Calculated properties

According to PBEsol on HSE06 geometries, the (N(i)–Ge(Si)) defect complex in Si (charge 0, spin 1/2, about Cs symmetry, nucleus: Si with 1 N at 1.76 Å, 2 Si at 2.33 Å and 1 Ge at 2.49 Å, 3.0 Å from the atom with the most spin) has a Voronoi atomic spin population ρ of 0.016 electrons.